Simulation summary

formula	space group	case	theory	minimum MLIP antisite pair formation energy (cells relaxed with the MLIP, not with DFT) [eV]	MLIP energy of the most stable alternative ordering relative to the crystal (smallest cells, or any cell if clearly below the crystal, relaxed with the MLIP but not DFT) [meV per atom]
Sn2Sb2Te5	P-3m1	pair: Sb Sn	a learned potential	0.13	7